r²SCAN+rVV10 run on Zn2SiO4(21-31) covered by Zr(0001) (remark: this method failed a lab check: work of separation) finished: separation work = 2.72 J/m²
HSE06 + SOC run on GaSb/In0.3125Ga0.6875As0.3125Sb0.6875 heterostructure, strained to GaSb (001) finished: valence band discontinuity ΔEv (positive if higher in the first layer) = 0.0988 eV, calculated band gap Eg of the first layer = 0.589 eV
an optimally tuned hybrid (PBE-based) run on SrAl4O7 (C2/c) finished: tuned short-range Fock exchange fraction α = 37.2 %, Wannier spread Ω of the orbital used for tuning = 0.90 Å²
r²SCAN+rVV10 with HSE06 band edges run on Cmcm InVO4(010) on I4/mmm Ba2ZnN2(110) finished: valence band discontinuity ΔEv (positive if higher in the film) = -3.22 eV, conduction band discontinuity ΔEc (positive if higher in the film) = 0.244 eV
r²SCAN+rVV10 with HSE06 band edges run on BeSiN2(010) with a SrCl2(110) overlayer finished: valence band discontinuity ΔEv (positive if higher in the film) = -0.933 eV, conduction band discontinuity ΔEc (positive if higher in the film) = -0.789 eV
r2SCAN run on La4CoSn (F-43m) finished: atomic volume = 30 Å³/atom
r²SCAN+rVV10 run on ZrSe2(0001) covered by Ca3SiO(110) finished: separation work = 1.12 J/m², shortest distance across the interface = 2.41 Å, interface dipole barrier = -2.53 eV
HSE06 + SOC run on In0.5Al0.5As/Hg0.1875Cd0.8125S on Hg0.3125Cd0.6875S(110) (remark: this method failed a lab check: barrier for electrons) finished: conduction band discontinuity ΔEc (positive if higher in the second layer) = -0.652 eV